Simulation summary

When an N atom (bonded to 2 C and Ta; one of 4 alike) of intact adsorbed Ta(NMe2)5 on Si(100)-(2×1) with the dangling bond of every dimer atom saturated by one F (θ = 0.85 nm⁻²) is calculated with HSE06 ΔSCF on r2SCAN+rVV10 geometries (remark: not checked against measurements; at best metastable, as a reacted form is lower), the core-level N 1s binding-energy shift relative to N bonded to 2 C and Ta in gaseous Ta(NMe2)5, a mean over 5 such atoms is 0.88 eV. We ran HSE06 ΔSCF on r2SCAN+rVV10 geometries on an N atom (bonded to 2 C and Zr, and to Si of the surface; one of 2 alike) of intact adsorbed ZrCp(NMe2)3 on dried a-SiO2 with strained, exposed Si atoms and 1.4 free OH groups per nm² (θ = 0.69 nm⁻²) (remark: not checked against measurements; one small patch, and a learned potential made the glass; the surface is metastable, as it has a lower form; partly dissociated, with a bond stretched by over 18%; at best metastable, as a reacted form is lower) and found that its N 1s core-level shift (CLS) vs. gas-phase CpZr(NMe2)3 N bonded to 2 C and Zr, mean of 3 alike atoms is 2.30 eV. We ran HSE06 ΔSCF on r2SCAN geometries on a Ga-on-Al substitution adjacent to a Hf-on-Al substitution in AlN (charge +1, atom: N with 2 Al at 1.90 Å, 1 Ga at 1.97 Å and 1 Hf at 2.04 Å, 2.0 Å from the defect) (remark: such values missed their lab check) and found that its change in nitrogen 1s binding energy from its perfect-crystal value is 0.79 eV. We ran r2SCAN ΔSCF on a Ge-on-Ga substitution adjacent to a Mg-on-Ga substitution in GaN (charge 0, atom: N with 1 Ge at 1.84 Å, 2 Ga at 1.95 to 1.96 Å and 1 Mg at 2.07 Å, 1.8 Å from the defect) (remark: such values missed their lab check) and found that its change in nitrogen 1s binding energy from its perfect-crystal value is 0.03 eV, its N 1s initial-state CLS vs. defect-free bulk is -0.09 eV and its final-state contribution to the N 1s core-level shift relative to the perfect crystal is 0.12 eV.